Simulation summary

InCrTaO6 [P4_2nm, No. 102] was studied in r2SCAN+U shifted to the HSE06 gap, where its ordinary index no at 589 nm (E ⊥ c) equals 2.85 and its refractive index at 589 nm for light polarized along c equals 2.60.

Within r2SCAN meta-GGA, Ba6PdPtIn [P312, No. 149] is found to have a visible light transmittance of a 10 nm film of 56 %, a hyperbolic window width of 0.00 eV and a ⟨ε2^inter⟩ (800–2500 nm) of 25.